First-principles data

PBEsol gives Hf$_{Sc}$ in Sc$_3$C$_2$ (R-3c, #167) (1 out of 18) a substitution energy of -0.26 eV.
PBEsol predicts that neutral P$_{i}$ in NaCl-type YbP (32-atom supercell, Yb-rich conditions) has a formation energy of 2.32 eV.
PBEsol gives TiWNiCu (P4mm) an elastic constant C44 of 121.5 GPa, a largest spin moment on one atom of 0.000 μB and a Poisson's ratio (Hill average) of 0.331.
optB88-vdW gives CaAsP (Pm, #6) a volume of 22.1 Å³ per atom.
HSE06 gives V$_2$Ti$_4$C$_3$N$_3$ (P3m1, #156) an elastic constant C33 of 580.2 GPa, an elastic constant C44 of 224.7 GPa and a Poisson's ratio (Hill average) of 0.213.
r2SCAN predicts that the (010) surface of BaIn4Sb2 (C2/m) (7.6 Å film) has a work function of 3.73 eV.
HSE06 gives neutral Vac$_{S}$ in Ag$_2$BaGeS$_4$ (I222, #23) (32 atoms per supercell, pure elements as reference) (remark: doubtful: it includes the strain energy of another functional's geometry) a formation energy of 1.85 eV.
HISS+SOC gives Sr2Ca2SbBiO (I4mm) a calculated band gap of 1.16 eV.
HSE06 gives Pb$_{La}$ in double perovskite TiLa$_2$MgO$_6$ (1 out of 8) a calculated widest gap near the Fermi level of 2.768 eV, a calculated gap between filled and empty levels of 1.120 eV, a net spin moment of the cell of 1 μB and a largest spin moment on one atom of 0.181 μB.
WC gives the BaLiP(11-20) surface (P-6m2, #187) (d$_{slab}$ = 17.5 Å) a surface energy of 0.86 J/m².
PBEsol gives Lu$_2$S$_3$O (Cm, #8) a bulk modulus of 81 GPa.
r2SCAN predicts that the AuLaN(1 0 0) surface (P4/nmm, #129) (d$_{slab}$ = 5.5 Å) has a surface energy of 1.45 J/m².
LDA gives the IrLiF$_6$(10-10) surface (R-3, #148) (d$_{slab}$ = 4.5 Å) a net magnetic moment of 0.25 μB per atom.
HSE06 predicts that Mn$_{Zr}$ in Zr$_2$La$_2$O$_7$ (Fd-3m, #227) (1 out of 8) has a substitution energy of 6.33 eV.
OFR2 predicts that Cu4Cd2TiSnSe4Te4 (Amm2) (remark: doubtful: the gap is so narrow that the bands may be inverted) has a mean electron effective mass of 0.08 electron masses.
r2SCAN gives ordered Mg$_{0.75}$Zn$_{0.25}$WN$_2$ (C2/m, #12) a mean electron effective mass of 0.72 electron masses.
HSE06 gives a slab model of the (001) surface of InSe (film thickness ~9 Å) a density of states within about 0.2 eV of the Fermi level of 0.327 states/eV per atom.
HSE06 gives Mn substituting for Ag (site 1 of 3) in Ag6TaNbTe8 (P-4m2) (1 in 12) a net spin moment of the cell of 4 μB and a largest spin moment on one atom of 4.239 μB.
LDA gives the (10-11) surface of SrMg2As2 (P-3m1) (16.9 Å film) (remark: doubtful: it includes the strain energy of another functional's geometry) a surface energy of 0.61 J/m².
HSE12s gives the (110) surface of pyrite-type PbO2 (Pa-3) (3.8 Å film) an electron affinity of 6.49 eV.
PBEsol+DMFT predicts that Se$_{C}$ in AlV$_2$C MAX phase (P6$_3$/mmc, #194) (1 out of 8) has a largest lasting moment of a d shell in the paramagnet of 0.236 μB and a largest instantaneous moment of a d shell of 1.842 μB.
r2SCAN+SOC predicts that the SnCa$_4$P(1 0 1) surface (P4/mmm, #123) (d$_{slab}$ = 16.4 Å) has a work function of 1.96 eV.
PBEsol gives InGa3BP5 (R3m) a lowest optical phonon at the zone centre (negative if imaginary) of 46.49 cm⁻¹.
r2SCAN gives neutral Vac$_{Ag}$ (site 4 of 5) in In$_3$Ag$_5$ (P3m1, #156) (periodic cell with 32 atoms) a density of states within about 0.4 eV of the Fermi level of 0.316 states/eV per atom.